Relaxed structures from a DFT study of an O vacancy near the interface of Al2O3/SiO2 on Si(001)

They can include metastable forms and reference structures, such as a clean host or a free molecule. Learned potentials proposed many of the starting structures, and made any amorphous part.

A periodic cell (Al42H4O118Si118, charge +2), relaxed in r2SCAN:
282
Lattice="10.8885 0 0 0 10.8885 0 -0.3053 0.1939 35.7492" pbc="T T T"
Si 8.609 9.253 0.218
Si 1.024 6.433 0.282
Si 9.534 4.403 0.378
O 10.172 8.84 0.448
Si 4.188 10.047 0.438
Si 6.585 1.112 0.456
Si 1.829 1.815 0.486
Si 3.533 3.52 0.454
Si 7.183 7.449 0.814
Si 10.795 2.745 1.556
Si 2.619 5.333 1.603
Si 5.213 8.263 1.647
Si 5.38 2.726 1.675
Si 0.09 8.077 1.68
Si 8.112 5.583 1.822
Si 7.994 10.822 1.838
Si 2.739 0.202 1.927
Si 9.502 1.351 2.976
Si 6.716 4.124 3.034
Si 3.956 6.771 2.97
Si 1.343 9.556 3.049
Si 1.226 4.085 3.053
Si 9.525 6.92 3.169
Si 6.652 9.497 3.189
Si 4.134 1.466 3.254
Si 8.128 2.731 4.354
Si 5.356 5.479 4.397
Si 2.67 8.161 4.406
Si 10.838 10.907 4.399
Si 2.648 2.803 4.467
Si 10.83 5.452 4.47
Si 8.089 8.198 4.507
Si 5.384 10.902 4.573
Si 1.304 1.382 5.782
Si 6.811 1.399 5.809
Si 9.453 4.078 5.793
Si 4.009 4.154 5.814
Si 1.315 6.826 5.8
Si 6.726 6.807 5.806
Si 4.007 9.511 5.839
Si 9.472 9.589 5.809
Si 5.406 2.76 7.124
Si -0.051 8.199 7.139
Si 8.141 0.05 7.193
Si -0.041 2.741 7.163
Si 2.671 5.497 7.194
Si 8.101 5.457 7.154
Si 5.397 8.174 7.191
Si 2.65 10.909 7.158
Si 4.053 1.387 8.483
Si 9.509 1.384 8.547
Si 1.32 4.115 8.543
Si 6.739 4.119 8.513
Si 9.489 6.829 8.503
Si 1.313 9.537 8.516
Si 6.78 9.548 8.536
Si 4.024 6.843 8.561
Si 8.139 2.784 9.839
Si 2.734 2.761 9.874
Si -0.03 5.506 9.9
Si 5.378 5.463 9.893
Si 2.666 8.205 9.912
Si 8.162 8.19 9.9
Si -0.023 10.877 9.886
Si 5.377 10.896 9.864
Si 6.758 1.415 11.13
Si 1.393 1.342 11.173
Si 9.486 4.136 11.223
Si 6.756 6.825 11.216
Si 4.034 4.145 11.312
Si 1.327 6.864 11.315
Si 4.031 9.54 11.279
Si 9.566 9.505 11.298
Si 8.151 0.089 12.439
Si 0.064 2.752 12.443
Si 5.465 2.749 12.563
Si 8.091 5.48 12.593
Si 5.408 8.154 12.608
Si 2.675 10.903 12.646
Si 2.667 5.524 12.72
Si 0.025 8.173 12.8
Si 9.557 1.438 13.728
Si 6.808 9.636 13.769
Si 4.072 1.424 13.889
Si 1.234 4.086 13.972
Si 6.817 4.059 13.988
Si 9.436 6.73 14.058
Si 4.112 6.836 14.13
Si 1.418 9.61 14.21
Si 8.623 3.055 15.131
Si 8.324 8.524 15.123
Si 5.367 10.839 15.138
Si 2.885 2.958 15.2
Si 10.532 10.827 15.243
Si 10.283 4.862 15.258
Si 5.216 5.107 15.354
O 9.546 9.546 15.412
Si 3.17 8.549 15.491
O 3.983 4.082 15.636
O 4.342 9.66 15.62
H 6.02 0.562 16.322
O 8.278 2.22 16.521
O 2.33 2.339 16.603
O 7.652 8.375 16.614
O 10.448 0.673 16.706
H 10.677 5.178 16.66
O 5.814 5.381 16.839
O 2.952 8.188 17.095
Si 9.209 1.342 17.538
O 7.91 6.265 18.061
Si 8.094 7.852 18.055
Si 2.607 2.38 18.185
Si 6.53 5.435 18.273
O 3.973 10.408 18.265
O 8.364 0.283 18.398
O 9.864 2.436 18.535
Si 3.313 8.944 18.481
O 4.188 2.029 18.553
O 9.603 8.117 18.588
O 2.326 3.842 18.85
O 1.668 1.29 18.913
O 6.958 4.023 18.942
O 7.111 8.664 19.187
Si 4.414 0.634 19.336
O 1.903 9.178 19.272
O 5.695 6.169 19.402
O 4.207 8.273 19.611
Al 7.666 10.365 19.745
O 5.92 0.283 19.937
Si 9.974 2.719 20.096
Al 5.765 7.733 20.07
Si 9.756 8.04 20.212
O 0.119 3.922 20.31
Si 1.735 4.062 20.347
Si 7.094 3.824 20.54
Al 1.585 1.06 20.611
O 9.238 9.55 20.64
O 8.541 3.075 20.749
O 3.559 0.728 20.768
O 9.021 6.791 20.825
O 0.341 7.922 20.832
Si 1.61 8.864 20.8
O 10.584 1.35 20.874
O 2.146 5.474 20.92
O 5.923 2.853 21.055
O 2.199 2.707 21.259
O 7.878 0.453 21.381
Al 6.345 1.232 21.45
O 7.216 5.099 21.564
O 1.42 10.336 21.556
Al 9.577 10.951 21.698
O 6.117 7.946 21.774
O 2.563 8.234 21.98
Al 8.866 5.65 22.108
Al 2.88 6.451 22.108
Al 3.652 1.963 22.208
O 4.504 5.888 22.39
O 5.242 1.187 22.818
O 9.891 4.523 22.863
Al 6.3 6.066 22.898
Al 2.402 9.96 23.119
Al 5.629 8.672 23.255
O 10.151 10.787 23.299
O 2.712 0.858 23.403
O 3.439 3.214 23.521
O 8.145 6.537 23.473
O 4.109 9.582 23.608
O 2.394 5.874 23.726
Al 4.075 4.843 23.822
O 5.934 4.622 23.919
O 6.477 10.012 24.127
Al 5.016 0.157 24.198
O 5.839 7.278 24.244
O 0.577 2.449 24.281
Al 10.168 3.733 24.33
Al 10.296 1.111 24.5
Al 2.296 2.242 24.475
O -0.053 7.606 24.456
Al 9.091 7.269 24.729
O 1.751 9.537 24.739
O 9.028 2.292 24.785
Al 1.11 6.318 24.792
O 8.904 8.985 25.144
Al -0.065 9.305 25.299
O 0.06 4.954 25.352
Al 6.051 4.342 25.635
O 4.206 4.846 25.616
Al 7.368 9.645 25.609
Al 3.267 9.43 25.744
O 4.327 11.013 25.849
O -0.185 0.166 25.865
O 5.881 2.432 25.873
Al 5.413 7.151 25.933
O 3.793 7.772 25.871
Al 7.723 2.247 26.047
O 7.796 4.046 26.038
O 2.771 2.211 26.19
O 7.564 0.301 26.411
O 9.054 6.693 26.424
O 1.575 6.556 26.496
O 6.322 8.574 26.612
O 6.384 5.858 26.684
Al 4.459 1.812 26.756
Al 3.405 4.75 27.139
Al 0.378 5.318 27.129
O -0.029 9.034 27.146
Al 8.134 5.363 27.159
O 1.746 4.185 27.485
O 2.815 9.207 27.481
Al 2.635 7.452 27.585
Al 0.109 10.907 27.621
Al 1.667 2.364 27.74
Al 9.712 7.818 27.736
O 8.13 2.213 27.817
O 9.831 4.422 27.782
O -0.044 1.958 27.897
O 4.391 3.393 27.865
O 1.812 0.544 27.954
O 3.913 6.233 27.96
Al 7.953 0.498 28.11
O -0.154 6.534 28.448
Al 6.539 8.283 28.362
O 8.236 8.436 28.441
Al 9.539 2.884 28.529
Al 3.103 10.501 28.572
O 4.402 0.935 28.722
O 9.481 10.751 28.691
O 8.253 5.681 29.038
O 5.19 9.213 29.043
O 6.891 0.533 29.426
O 6.01 6.811 29.369
O 2.358 2.667 29.495
Al 4.015 3.264 29.543
O 2.351 7.194 29.518
Al 10.049 5.261 29.607
Al 4.118 6.649 29.73
Si 5.493 0.851 30.022
O 9.389 3.518 30.189
Si 7.17 6.029 30.186
O 3.028 9.821 30.195
O 0.878 4.731 30.291
O 3.964 4.903 30.31
O 0.428 10.321 30.265
Si 9.724 10.446 30.334
Si 4.561 9.263 30.553
O 5.248 2.454 30.661
Si 1.445 3.257 30.767
O 6.634 4.624 30.753
Al 1.329 6.642 30.898
O 10.329 6.565 30.944
O 9.146 9.05 30.92
O 9.042 0.773 31.078
O 4.475 7.803 31.14
O 5.162 10.661 31.186
O 0.472 2.162 31.287
Al 1.676 9.876 31.343
O 7.822 6.86 31.416
Al 9.673 2.307 31.549
Si 9.254 7.61 31.621
Si 5.937 3.641 31.792
O 2.609 3.418 31.897
Si 3.409 4.808 31.928
O 1.181 8.256 32.002
O 2.472 6.041 32.145
O 4.817 4.441 32.647
O 2.3 10.905 32.557
O 6.908 2.922 32.776
O 9.348 2.501 33.236
O 9.76 7.796 33.156
Si 0.406 8.26 33.497
Si 7.999 2.806 34.006
O 0.46 9.801 33.964
Si 1.801 10.751 34.063
O 1.117 7.306 34.581
H 8.098 9.852 34.558
O 1.401 1.262 34.764
H 3.574 4.072 34.803
O 8.239 4.154 34.889
O 2.928 9.909 34.904
O 7.28 1.736 34.978
O 5.117 0.289 35.622
O 10.395 5.603 35.583

A periodic cell (Al42H4O118Si118, charge +1, net moment 1 μB), relaxed in r2SCAN:
282
Lattice="10.8885 0 0 0 10.8885 0 -0.3053 0.1939 35.7492" pbc="T T T"
Si 1.022 6.522 0.234
Si 9.153 9.277 0.261
Si 6.577 1.117 0.364
Si 3.589 3.529 0.499
Si 9.82 4.217 0.506
Si 4.3 9.892 0.531
Si 1.988 1.766 0.606
Si 8.123 5.483 1.535
Si 5.462 8.071 1.461
Si 2.659 5.399 1.575
Si 10.822 8.167 1.564
Si 5.416 2.686 1.705
Si 8.124 10.832 1.685
Si 0.141 2.683 1.762
Si 2.847 0.096 1.996
Si 6.81 4.111 2.947
Si 4.079 6.772 2.884
Si 9.553 1.314 2.984
Si 9.489 6.811 2.979
Si 6.766 9.441 2.991
Si 1.327 9.504 2.991
Si 1.397 4.11 3.118
Si 4.21 1.417 3.28
Si 8.186 2.722 4.321
Si 5.436 5.451 4.332
Si 2.73 8.13 4.316
Si -0.036 5.455 4.396
Si 8.161 8.155 4.388
Si -0.004 10.866 4.392
Si 2.763 2.785 4.512
Si 5.514 10.811 4.48
Si 6.881 1.349 5.747
Si 9.517 4.065 5.745
Si 1.372 6.8 5.723
Si 6.794 6.796 5.729
Si 1.363 1.357 5.755
Si 4.131 4.136 5.805
Si 4.073 9.481 5.753
Si 9.527 9.519 5.754
Si 0.012 2.72 7.132
Si 5.498 2.713 7.101
Si 8.161 5.444 7.106
Si 2.729 5.473 7.141
Si 5.449 8.144 7.134
Si 0.022 8.162 7.099
Si 2.728 10.878 7.109
Si 8.207 10.892 7.145
Si 4.114 1.36 8.447
Si 9.564 1.349 8.504
Si 1.38 4.095 8.499
Si 6.812 4.092 8.474
Si 4.079 6.816 8.513
Si 9.549 6.804 8.463
Si 1.38 9.511 8.468
Si 6.827 9.522 8.487
Si 2.788 2.737 9.839
Si 8.197 2.753 9.813
Si 0.039 10.85 9.848
Si 5.433 10.871 9.839
Si 5.431 5.433 9.854
Si 0.023 5.479 9.871
Si 2.723 8.178 9.878
Si 8.211 8.165 9.861
Si 1.444 1.321 11.136
Si 6.804 1.398 11.111
Si 9.537 4.108 11.194
Si 6.804 6.798 11.179
Si 4.082 9.514 11.248
Si 4.085 4.118 11.278
Si 1.378 6.843 11.28
Si 9.612 9.484 11.256
Si 0.109 2.721 12.419
Si 8.197 10.951 12.419
Si 5.505 2.728 12.559
Si 8.136 5.458 12.566
Si 5.453 8.121 12.586
Si 2.724 10.886 12.614
Si 2.713 5.497 12.692
Si 0.069 8.155 12.766
Si 9.592 1.423 13.708
Si 6.851 9.605 13.745
Si 4.111 1.394 13.883
Si 1.276 4.061 13.94
Si 6.852 4.056 13.978
Si 9.486 6.706 14.026
Si 4.145 6.81 14.108
Si 1.446 9.607 14.168
Si 8.653 3.039 15.112
Si 8.37 8.495 15.104
Si 5.402 10.795 15.128
Si 2.905 2.926 15.193
Si 10.328 4.838 15.235
Si 10.556 10.82 15.241
Si 5.24 5.087 15.372
Si 3.178 8.533 15.448
O 9.595 9.518 15.375
O 4.013 4.046 15.604
O 4.378 9.613 15.601
H 6.053 0.509 16.318
O 8.283 2.202 16.488
O 2.315 2.343 16.593
H 10.73 5.153 16.633
O 7.7 8.345 16.587
O 10.436 0.655 16.705
O 5.784 5.343 16.877
O 2.885 8.177 17.029
Si 9.188 1.327 17.536
O 7.889 6.24 18.037
Si 8.084 7.826 18.051
Si 2.571 2.367 18.186
O 3.853 10.392 18.24
Si 6.519 5.413 18.311
O 8.327 0.263 18.37
Si 3.241 8.903 18.438
O 4.145 1.995 18.545
O 9.819 2.434 18.53
O 9.58 8.067 18.622
O 1.619 1.278 18.896
O 2.304 3.828 18.853
O 6.959 4.011 18.982
O 7.079 8.651 19.136
O 1.833 9.061 19.247
Si 4.335 0.591 19.326
O 5.712 6.153 19.451
O 4.185 8.216 19.498
Al 7.607 10.349 19.72
O 5.843 0.234 19.903
Si 9.954 2.717 20.094
Al 5.729 7.748 20.06
O 0.104 3.919 20.296
Si 9.687 8.015 20.255
Si 1.722 4.038 20.362
Al 1.538 1.016 20.599
Si 7.074 3.797 20.587
O 9.181 9.539 20.635
O 3.487 0.686 20.756
O 10.549 1.329 20.839
O 8.541 3.083 20.773
Si 1.561 8.779 20.79
O 8.92 6.788 20.881
O 0.271 7.867 20.867
O 5.9 2.813 21.047
O 2.178 5.423 20.96
O 2.155 2.668 21.25
O 7.809 0.462 21.314
Al 6.249 1.179 21.435
O 1.37 10.268 21.516
O 7.169 5.037 21.658
O 6.043 8.111 21.716
Al 9.497 10.967 21.671
O 2.548 8.161 21.937
Al 8.824 5.624 22.161
Al 2.882 6.393 22.182
Al 3.553 1.927 22.25
O 4.508 5.84 22.524
O 5.148 1.152 22.802
O 9.888 4.523 22.897
Al 6.29 5.925 23.09
Al 2.356 9.929 23.079
Al 5.583 8.652 23.257
O 10.017 10.866 23.276
O 2.594 0.828 23.39
O 3.365 3.166 23.562
O 8.088 6.432 23.565
O 4.049 9.543 23.583
O 2.352 5.837 23.791
Al 4.017 4.771 23.949
O 5.888 4.525 24.093
O 6.417 10.013 24.111
Al 4.948 11.014 24.2
O 0.516 2.473 24.261
O 5.835 7.285 24.293
Al 10.133 3.75 24.39
Al 10.202 1.162 24.501
Al 2.216 2.194 24.545
O -0.128 7.533 24.48
O 1.678 9.423 24.636
Al 9.029 7.21 24.811
O 8.974 2.368 24.912
Al 1.059 6.288 24.858
O 8.859 8.951 25.047
Al -0.118 9.275 25.249
O -0.037 4.973 25.44
Al 7.353 9.637 25.559
O 4.106 4.723 25.729
Al 3.167 9.391 25.681
O -0.089 0.171 25.754
Al 5.941 4.255 25.831
O 4.178 10.963 25.78
O 3.786 7.767 25.938
O 5.798 2.322 25.998
Al 5.434 7.215 26.022
Al 7.656 2.141 26.229
O 7.726 0.248 26.335
O 2.683 2.196 26.251
O 7.628 3.94 26.391
O 1.514 6.563 26.549
O 8.878 6.759 26.541
O 6.27 8.681 26.646
O 6.305 5.864 26.739
Al 4.344 1.724 26.852
O -0.126 9.08 27.067
Al 0.297 5.36 27.226
Al 3.341 4.708 27.278
Al 8.002 5.394 27.336
O 2.524 9.221 27.342
Al 0.202 11.004 27.493
O 1.663 4.237 27.611
Al 2.656 7.455 27.565
O -0.032 2.084 27.723
O 9.667 4.533 27.841
Al 9.629 7.941 27.756
Al 1.687 2.43 27.924
O 8.126 1.927 27.98
O 4.202 3.333 28.027
O 3.921 6.207 27.999
O 1.797 0.594 28.107
Al 8.146 10.983 28.083
O 8.214 8.909 28.273
O 4.397 0.724 28.435
Al 9.492 2.876 28.446
O 10.599 6.63 28.518
Al 6.435 8.761 28.454
Al 3.072 10.369 28.505
O 9.799 10.877 28.739
O 4.677 9.042 28.907
O 6.706 10.731 29.036
O 8.105 5.759 29.384
O 6.054 7.126 29.45
O 2.344 7.258 29.442
Si 5.506 0.721 29.736
Al 9.926 5.311 29.692
Al 4.159 6.734 29.719
O 2.302 2.751 29.756
Al 4.082 3.291 29.802
O 9.407 3.557 30.072
O 2.866 9.891 30.212
O 5.404 2.229 30.252
O 0.841 4.862 30.293
Si 9.98 10.787 30.384
O 4.157 5.033 30.501
Si 7.132 6.491 30.5
Si 4.352 9.256 30.536
O 0.595 0.227 30.703
O 9.738 9.24 30.726
Al 1.255 6.707 30.753
O 8.962 0.939 30.996
Si 1.421 3.471 31.012
O 10.274 6.65 31.021
O 5.169 10.58 30.973
O 4.377 7.837 31.209
O 7.868 7.705 31.274
Al 9.46 2.534 31.509
Al 1.721 10.138 31.495
Si 9.422 7.931 31.577
O 0.288 2.72 31.817
O 6.63 5.659 31.817
O 2.729 3.667 32.027
O 1.197 8.467 31.954
Si 3.429 5.138 32.057
O 2.284 6.208 32.061
O 8.275 2.963 32.649
O 2.6 10.933 32.73
O 9.818 8.061 33.146
O 4.506 5.419 33.216
Si 6.103 5.68 33.406
Si 0.505 8.372 33.453
O 0.613 9.877 34.031
Si 7.71 3.134 34.097
O 6.673 4.38 34.163
Si 1.987 10.757 34.182
O 1.128 7.33 34.518
O 6.918 1.862 34.728
H 3.623 3.923 34.823
O 1.559 1.264 34.87
H 9.356 10.226 34.855
O 2.975 9.793 35.05
O 8.951 3.468 35.08
O 7.782 8.355 35.41
O 10.524 5.539 35.624
Si 6.7 7.133 35.637
O 5.132 0.217 35.686

A periodic cell (Al42H4O118Si118, charge +1, net moment 1 μB), relaxed in r2SCAN:
282
Lattice="10.8885 0 0 0 10.8885 0 -0.3053 0.1939 35.7492" pbc="T T T"
O 10.84 5.501 0.023
O 8.164 8.242 0.076
Si 1.091 6.638 0.315
Si 6.603 1.265 0.463
Si 3.617 3.626 0.547
Si 9.276 9.447 0.46
Si 2 1.843 0.624
Si 9.887 4.338 0.634
Si 4.31 10.062 0.569
Si 7.2 7.242 0.88
Si 2.705 5.494 1.65
Si 0.057 8.294 1.676
Si 8.168 0.118 1.79
Si 0.194 2.779 1.839
Si 5.429 2.796 1.799
Si 5.369 8.315 1.76
Si 8.266 5.477 1.897
Si 2.883 0.229 2.057
Si 9.604 1.446 3.107
Si 4.07 6.844 3.056
Si 1.406 9.627 3.115
Si 1.447 4.21 3.205
Si 6.8 4.154 3.15
Si 9.628 6.972 3.175
Si 6.845 9.632 3.172
Si 4.237 1.528 3.377
Si 0.041 0.084 4.489
Si 8.228 2.801 4.468
Si 0.046 5.539 4.529
Si 5.46 5.55 4.479
Si 2.756 8.233 4.456
Si 8.216 8.279 4.518
Si 5.534 0.066 4.614
Si 2.799 2.885 4.601
Si 6.84 6.9 5.839
Si 6.923 1.445 5.889
Si 1.403 1.458 5.851
Si 4.152 4.221 5.925
Si 9.559 4.165 5.862
Si 1.418 6.898 5.863
Si 4.118 9.577 5.869
Si 9.581 9.633 5.874
Si 2.758 0.082 7.196
Si 0.049 2.807 7.223
Si 5.526 2.807 7.206
Si 8.197 5.539 7.2
Si 5.491 8.236 7.231
Si 0.052 8.253 7.203
Si 8.245 0.088 7.256
Si 2.766 5.558 7.252
Si 4.146 1.439 8.536
Si 9.604 1.437 8.597
Si 1.41 4.175 8.594
Si 6.847 4.182 8.564
Si 4.124 6.9 8.605
Si 9.58 6.889 8.557
Si 1.417 9.599 8.556
Si 6.865 9.601 8.586
Si 5.459 0.054 9.911
Si 2.818 2.811 9.909
Si 8.227 2.832 9.881
Si 5.462 5.509 9.934
Si 0.045 5.552 9.944
Si 8.242 8.238 9.94
Si 2.755 8.254 9.944
Si 0.069 10.926 9.925
Si 1.478 1.393 11.203
Si 6.835 1.468 11.167
Si 4.114 4.182 11.346
Si 9.563 4.175 11.263
Si 1.408 6.913 11.335
Si 6.841 6.868 11.251
Si 4.111 9.579 11.314
Si 9.64 9.554 11.327
Si 8.218 0.13 12.464
Si 0.131 2.784 12.468
Si 5.534 2.785 12.604
Si 8.16 5.512 12.624
Si 5.48 8.183 12.633
Si 2.726 5.552 12.73
Si 2.75 10.945 12.661
Si 0.094 8.21 12.811
Si 9.62 1.475 13.753
Si 6.876 9.668 13.788
Si 4.147 1.442 13.921
Si 1.291 4.119 13.988
Si 6.871 4.109 14.029
Si 9.521 6.75 14.071
Si 4.165 6.854 14.126
Si 1.468 9.661 14.2
Si 8.669 3.083 15.149
Si 8.396 8.532 15.108
Si 2.919 2.961 15.198
Si 5.418 10.834 15.175
Si 10.345 4.882 15.29
Si 10.578 10.851 15.262
Si 5.233 5.128 15.383
Si 3.192 8.566 15.434
O 9.613 9.553 15.419
O 4.01 4.087 15.641
O 4.393 9.641 15.62
H 6.05 0.533 16.381
O 8.282 2.213 16.503
O 2.319 2.322 16.571
O 7.694 8.34 16.573
O 10.458 0.682 16.727
H -0.141 5.2 16.687
O 5.764 5.405 16.886
O 2.876 8.171 17.001
Si 9.194 1.333 17.539
O 7.9 6.224 18.028
Si 8.087 7.811 18.026
Si 2.559 2.341 18.163
O 3.854 10.373 18.224
Si 6.521 5.413 18.303
O 8.337 0.265 18.372
Si 3.231 8.888 18.408
O 4.134 1.981 18.536
O 9.827 2.441 18.529
O 9.585 8.058 18.589
O 2.274 3.804 18.815
O 1.61 1.248 18.87
O 6.94 3.987 18.939
O 7.081 8.639 19.106
O 1.819 9.049 19.209
Si 4.334 0.572 19.305
O 5.732 6.136 19.465
O 4.167 8.178 19.459
Al 7.608 10.328 19.702
O 5.843 0.213 19.882
Al 5.723 7.748 20.017
Si 9.944 2.703 20.094
Si 9.688 7.987 20.22
O 0.091 3.907 20.301
Si 1.71 4.019 20.326
Si 7.05 3.761 20.541
Al 1.527 0.994 20.571
O 9.183 9.508 20.614
O 3.479 0.653 20.732
O 8.515 3.049 20.747
Si 1.549 8.758 20.747
O 10.541 1.313 20.837
O 8.918 6.755 20.829
O 0.271 7.831 20.834
O 2.176 5.411 20.899
O 5.879 2.778 21.009
O 2.153 2.648 21.209
O 7.811 0.431 21.306
Al 6.252 1.15 21.413
O 1.347 10.243 21.476
O 7.15 5.004 21.604
O 6.033 8.141 21.659
Al 9.501 10.927 21.653
O 2.548 8.15 21.89
Al 8.808 5.577 22.089
Al 2.887 6.38 22.111
Al 3.551 1.895 22.202
O 4.507 5.814 22.457
O 5.142 1.125 22.77
O 9.858 4.467 22.829
Al 6.281 5.88 23.032
Al 2.344 9.899 23.026
Al 5.565 8.628 23.205
O 2.584 0.793 23.336
O 10.028 10.79 23.259
O 3.345 3.128 23.515
O 8.072 6.388 23.489
O 4.031 9.512 23.559
O 2.347 5.802 23.708
Al 3.998 4.736 23.871
O 5.869 4.476 24.022
O 6.405 9.981 24.055
O 0.493 2.413 24.209
O 5.825 7.248 24.221
Al 4.945 10.988 24.164
Al 10.108 3.688 24.314
O -0.133 7.494 24.389
Al 10.187 1.104 24.473
Al 2.195 2.148 24.484
O 1.654 9.399 24.579
Al 9.027 7.169 24.71
Al 1.044 6.239 24.762
O 8.951 2.309 24.851
O 8.841 8.9 24.978
Al -0.139 9.24 25.172
O -0.044 4.915 25.34
Al 7.333 9.574 25.494
O 4.081 4.671 25.648
Al 3.153 9.346 25.608
O 4.165 10.912 25.737
O -0.129 11.011 25.742
Al 5.91 4.191 25.756
O 5.771 2.243 25.905
Al 5.405 7.158 25.941
O 3.759 7.715 25.854
O 2.641 2.107 26.197
Al 7.627 2.073 26.161
O 7.707 0.185 26.27
O 7.592 3.866 26.328
O 8.884 6.681 26.417
O 1.516 6.476 26.453
O 6.289 5.809 26.64
O 6.225 8.633 26.568
Al 4.319 1.654 26.778
O -0.15 8.998 26.992
Al 0.293 5.277 27.119
Al 3.308 4.649 27.19
Al 7.997 5.341 27.211
O 2.499 9.16 27.269
O 1.64 4.145 27.521
Al 2.626 7.398 27.468
Al 0.152 10.889 27.481
O 9.684 4.435 27.737
Al 9.597 7.848 27.654
O -0.09 1.979 27.756
Al 1.634 2.332 27.841
O 8.085 1.855 27.924
O 4.214 3.277 27.908
O 3.887 6.156 27.907
Al 8.109 10.918 28.012
O 1.745 0.5 28.075
O 8.172 8.794 28.189
O 4.35 0.658 28.376
Al 9.432 2.82 28.412
O 10.616 6.556 28.395
Al 6.393 8.696 28.369
Al 3.034 10.289 28.459
O 9.732 10.708 28.71
O 4.622 8.98 28.845
O 6.661 10.637 28.948
O 8.153 5.796 29.092
O 6.029 7.074 29.342
O 2.306 7.213 29.367
O 2.286 2.664 29.638
Al 9.928 5.271 29.554
Al 4.11 6.677 29.624
Si 5.472 0.638 29.66
Al 4.056 3.205 29.662
O 9.284 3.577 30.022
O 5.377 2.154 30.158
O 0.795 4.79 30.198
O 2.832 9.853 30.195
O 3.97 4.944 30.33
Si 7.119 6.289 30.257
Si 9.803 10.656 30.368
Si 4.317 9.182 30.479
Al 1.223 6.665 30.679
O 0.43 10.881 30.706
O 8.838 0.935 30.833
Si 1.367 3.372 30.864
O 10.268 6.648 30.894
O 9.329 9.194 30.853
O 5.153 10.501 30.908
O 6.562 5.046 31.114
O 4.34 7.75 31.123
Al 9.409 2.476 31.408
O 7.81 7.227 31.384
Al 1.682 10.086 31.487
O 0.245 2.55 31.597
Si 9.31 7.778 31.598
O 2.597 3.579 31.946
Si 3.308 5.031 31.909
O 2.222 6.152 32.014
O 1.162 8.429 31.958
Si 5.962 4.407 32.498
O 2.499 10.938 32.733
O 8.474 2.791 32.788
O 4.569 5.176 32.893
O 9.81 7.923 33.146
Si 0.48 8.327 33.454
O 6.891 4.562 33.829
Si 7.821 3.243 34.138
O 0.589 9.826 34.075
Si 1.933 10.764 34.206
O 1.159 7.345 34.552
O 1.5 1.265 34.925
O 6.92 2.093 34.853
H 3.71 4.085 34.893
H 9.353 10.258 34.931
O 3.01 9.893 35.086
O 8.954 3.688 35.179
O 5.191 0.336 35.743
